DFT results

According to HSE06+D3(BJ), Pt3SeS3Te2 in P3m1 has an electronic DOS in a window of about ±0.4 eV centered on the Fermi energy of 0.225 states/eV per atom.
At the DFT-PBEsol level, CuMoTi2 in P4/mmm shows a bulk elastic modulus of 158 GPa.
At the DFT-HSE06 level, a Li substitutional on Hg in HgAg2SiSe2Te2 in C2 (sublattice concentration 1/4) shows a computed largest energy gap near the Fermi level of 0.891 eV and a computed energy of the lowest unoccupied state relative to the highest occupied state of 0.000 eV.
At the vdW-DF-cx level, a Pt substitutional on Rh in ZnRhScMg in F-43m (sublattice concentration 1/8) shows a substitution energy of -0.95 eV.
According to MS-PBEl, Ag4GeSb3Te8 in R-3m has an electronic DOS in a window of about ±0.4 eV centered on the Fermi energy of 0.309 states/eV per atom.
According to DFT-HSE06, the (110) surface of RuRh2NiAl4 in P4mm (10.5 Å film) has an electronic DOS in a window of about ±0.2 eV centered on the Fermi energy of 0.237 states/eV per atom.
According to DFT-PBEsol, the (001) face of perovskite CrInO3 (t_film = 10.3 Å) (remark: not the ground state) has a γ_surf of 1.50 J m⁻².
According to PET-MAD-S 1.6 (machine-learned potential), Nb2TaSc3C6 in C2/m has a volume of 11.8 Å^3/atom.
According to DFT-HSE06, CdPb4STe4 in R-3m has a computed minimum direct band gap of 1.098 eV.
At the DFT-PBEsol level, InCsBr3 in R-3 shows an electron effective mass m* of 0.24 m_e.
According to DFT-PBEsol, the (100) face of AlAu in Pnma (t_film = 6.2 Å) has an E_vac − E_F of 4.36 eV.
At the rMS-RPBEl level, a neutral Al vacancy in Al2AuZr in P4/mmm (pure-element reservoirs, 32-atom supercell) (remark: doubtful: it includes the strain energy of another functional's geometry) shows a defect formation energy of 2.13 eV.
At the TPSS level, FeCd4OSe4 in I-4 (remark: doubtful: the run may have ended in a false, metastable or unconverged electronic or spin state) shows a computed band gap of 0.00 eV.
At the PET-OMat-S (machine-learned potential) level, the (110) face of half-Heusler CuMgSb (t_film = 4.4 Å) shows a γ_surf of 0.70 J m⁻².
At the DFT-HSE06 level, a Cu substitutional on Ru in Ru2SrSiP in I4mm (sublattice concentration 1/10) shows a substitution energy of 1.55 eV.
At the r2SCAN+rVV10 level, a neutral Ni vacancy (13-fold site) in Ni6BSi2 in P31m (27-atom cell, from the pure elements) shows a defect formation energy of 1.11 eV.
At the DFT-PBEsol level, Zn4Hg2S2Te3Se in Cm shows a mean interatomic distance between selenium and its 4 nearest neighbouring atoms of 2.592 Å and a mean interatomic distance between tellurium and its 4 nearest neighbouring atoms of 2.659 Å.
According to DFT-PBEsol, the (10-10) surface of MgZrAl in P-62m (6.8 Å film) has a γ_surf of 1.63 J m⁻².
According to DFT-HSE06, the (001) face of InCo2Y in Pmma (t_film = 7.1 Å) (remark: doubtful) has an E_vac − E_F of 4.09 eV.
According to MACE-MPA-0 (machine-learned potential), a neutral Zn vacancy in CdZnI4 in P-4m2 (24-atom cell, from the pure elements) (remark: doubtful: it includes the strain energy of another functional's geometry) has a defect formation energy of 2.79 eV.
At the DFT-PBEsol level, the (100) surface of Rb4KF5 in I4/mmm (5.9 Å film) shows a computed minimum direct band gap of 4.200 eV.
At the DFT-HSE06 level, Gd substituting for Ca in Ca2SnO4 in Pbam (1 in 8) shows a computed largest energy gap near the Fermi level of 3.881 eV and a computed energy of the lowest unoccupied state relative to the highest occupied state of 0.000 eV. In the lab, undoped Ca2SnO4 (Pbam) shows a band gap of 5.05 eV.
According to DFT-r2SCAN, a neutral Ga antisite on the In site (site 2 of 2) in GaIn2As3 in P21 (periodic cell with 24 atoms) has a mean radial shift ⟨Δr⟩ of the defect's first neighbours (negative if inward) of -0.129 Å and a maximum atomic displacement in the host lattice of 0.144 Å.
At the DFT-r2SCAN level, an Ag substitutional on Mn (7-fold site) in MnSe in Pmm2 (sublattice concentration 1/12) shows a unit-cell parameter a of 3.759 Å, a b lattice parameter of 11.63 Å, a unit-cell parameter c of 6.488 Å, an average distance from the dopant site to its 7 nearest neighbors of 2.874 Å and a change in average atomic volume of -0.675 %.